Calculated properties

## gas-phase reaction LiCp + H2O → Li(OH) + CpH
r²SCAN-D4//PBE0-D3(BJ) results
remark: not checked against measurements
298 K reaction enthalpy: 86.8 kJ mol⁻¹

## the reaction RuO4(g) + 4 HCHO(g) → Ru(s) + 4 CO2(g) + 4 H2(g)
rev-vdW-DF2 results
remark: this method missed its lab check, putting depositions too far uphill
ΔE_rxn (electronic): -7.82 eV
reaction Gibbs energy at 200 °C with all gaseous species at partial pressures of 1 bar: -9.61 eV
reaction Gibbs energy at 300 °C with all gaseous species at partial pressures of 1 bar: -9.90 eV
reaction Gibbs energy at 400 °C with all gaseous species at partial pressures of 1 bar: -10.20 eV

## Si(001)-2×1 with H termination, reaction Ga(CH3)3(g) + H* → Ga(CH3)2* + CH4(g) (exchange with a surface group; the two bonds swap partners) at a surface Si atom, simulation cell of area 2.36 nm²
rev-vdW-DF2//r²SCAN+rVV10 results
remark: not checked against measurements
reactant adsorption energy (negative if bound): -0.44 eV
final-state energy with the by-product desorbed, referenced to the isolated reactants: -0.95 eV
energy of reaction with all products still adsorbed, relative to the isolated reactants: -1.09 eV
gaseous product desorption energy: 0.14 eV

## second transition state in the aqueous cleavage of the Si-O bond of SiH2(SiH3)-OH (a cluster model of silicon) by HF2⁻, 3 further explicit waters, etchant at 1 mol/L, associative path; at this point: Si-O breaks and 2 H transfers
ωB97M-V/SMD//B3LYP-D4 results
Wiberg index of the scissile Si–O bond to the leaving group: 0.39
intrinsic atomic orbital partial charge on the central silicon atom: 0.92 e
leaving O atom charge (IAO): -0.80 e